Relaxed structures from a DFT study of a free-standing (011) film of 8 cation layers cut from polar orthorhombic (Pca21) ZrO2; polar axis c, bare

They can include metastable forms, forms that only their symmetry keeps from distorting, and reference structures, such as a clean host or a free molecule. Many lattices were held, and may come from another functional. Learned potentials proposed many of the starting structures, and made any amorphous part.

A film (32 O and 16 Zr atoms), relaxed in r2SCAN+rVV10:
48
Lattice="5.2732 0 0 0 7.1749 0 0 0 27.9" pbc="T T F"
O 0.097 1.316 7.011
O 3.775 5.124 7.721
Zr 4.749 3.122 7.765
O 2.943 2.356 7.852
Zr 5.204 6.69 7.851
O 1.004 4.93 7.996
O 1.357 0.018 9.317
Zr 2.527 5.375 9.386
O 3.991 7.125 9.38
Zr 2.646 1.698 9.741
O 4.697 2.779 9.68
O 2.011 3.541 10.129
O 3.997 5.194 11.047
O 1.358 5.571 11.342
Zr 5.193 7.106 11.261
Zr 0.275 3.702 11.413
O 3.551 1.17 11.536
O 1.033 1.623 11.563
O 4.213 3.41 12.969
Zr 2.909 5.322 13.003
O 1.549 3.683 13.119
Zr 2.583 1.843 13.227
O 4.677 6.535 13.168
O 2.005 7.022 13.618
O 3.901 1.619 14.785
O 1.254 1.877 14.934
Zr 0.224 0.02 15.012
Zr 5.182 3.505 14.975
O 3.426 4.764 14.954
O 0.815 5.231 15.39
O 4.162 6.973 16.57
O 1.531 0.073 16.739
Zr 2.846 1.73 16.662
Zr 2.543 5.39 16.722
O 4.594 2.976 16.847
O 1.912 3.426 17.169
O 3.874 5.144 18.296
O 3.431 1.177 18.575
O 1.309 5.462 18.589
Zr 5.146 7.021 18.56
Zr 0.137 3.626 18.81
O 0.814 1.637 18.996
Zr 2.811 5.33 20.138
Zr 2.47 1.799 20.21
O 3.975 3.354 20.23
O 4.595 6.353 20.299
O 1.495 3.659 20.438
O 2.157 7.127 20.889

A film (32 O and 16 Zr atoms), relaxed in r2SCAN+rVV10:
48
Lattice="5.2732 0 0 0 7.1749 0 0 0 27.4" pbc="T T F"
O 1.601 1.723 7.039
O 4.343 1.679 6.985
O 1.196 5.333 7.212
Zr 0.435 0.083 7.317
O 3.896 4.572 7.448
Zr 0.273 3.405 7.539
Zr 3.045 1.684 8.654
O 4.263 6.966 8.717
Zr 2.738 5.329 8.887
O 1.597 0.062 8.967
O 1.861 3.413 9.067
O 4.69 2.828 9.263
O 3.996 5.125 10.561
O 3.4 1.084 10.675
Zr 5.192 6.987 10.687
O 1.363 5.418 10.781
Zr 0.413 3.536 10.984
O 0.767 1.48 11.346
O 2.182 3.339 12.103
Zr 2.603 1.352 12.523
Zr 2.971 5.124 12.531
O 4.313 6.818 12.608
O 4.779 3.854 12.695
O 1.749 6.768 13.121
O 3.786 1.741 14.216
O 1.158 1.87 14.275
Zr 0.02 0.103 14.421
O 3.199 4.638 14.518
Zr 5.115 3.468 14.77
O 0.523 5.329 14.904
O 3.825 7.016 15.939
Zr 2.579 1.752 16.023
O 1.189 0.174 16.237
Zr 2.238 5.466 16.157
O 1.47 3.435 16.419
O 4.236 2.89 16.507
O 3.557 5.145 17.708
O 3.047 1.11 18.03
O 1.018 5.483 18.018
Zr 4.82 7.053 17.952
Zr 5.077 3.671 18.371
O 0.448 1.654 18.543
Zr 2.498 5.37 19.587
Zr 2.149 1.786 19.67
O 3.636 3.371 19.719
O 4.334 6.292 19.697
O 1.197 3.696 19.917
O 1.908 7.136 20.415
